Simulation summary

the first transition state in the aqueous cleavage of the Si-O bond of Si(OSiH3)(OH)F-OSiH3 (a cluster model of SiO2) by F⁻ with NH4⁺, 3 further explicit waters, etchant at 1 mol/L, its parts already together, associative path; at this point: Si-F forms by B3LYP-D4/C-PCM => length of the Si–O bond to the leaving group 1.633 angstrom, modulus of the imaginary frequency ω_i 134 cm-1, forming Si–F bond distance 2.168 angstrom, angle between the forming bond and the leaving-group bond 83 deg
the fourth intermediate in the aqueous cleavage of the Si-O bond of Si(NH2)2(OH)-OSiH3 (a cluster model of silicon oxynitride) by HF with HCl, 3 further explicit waters, etchant at 1 mol/L, its parts already together, associative path; at this point: adduct by B3LYP-D4/C-PCM => length of the Si–O bond to the leaving group 1.717 angstrom, length of the new Si-F bond 1.700 angstrom, angle subtended at the central atom by the added group and the leaving group 94 deg
intermediate in the aqueous cleavage of the Si-O bond of Si(OSiH3)(CH3)2-OSiH3 (a cluster model of a low-k organosilicate) by HF with H3PO4, 3 further explicit waters, etchant at 1 mol/L, its parts already together, associative path; at this point: adduct by B3LYP-D4/C-PCM => length of the Si–O bond to the leaving group 1.857 angstrom, length of the new Si-F bond 1.840 angstrom, angle subtended at the central atom by the added group and the leaving group 172 deg
second transition state for hydrolysis of the Si–O bond in the SiO₂ cluster model Si(OSiH₃)F₂-OSiH₃ in water, 6 further explicit waters, in pure water, associative path; at this point: 2 H transfers by B3LYP-D4/C-PCM => length of the Si–O bond to the leaving group 1.651 angstrom, modulus of the imaginary frequency ω_i 453 cm-1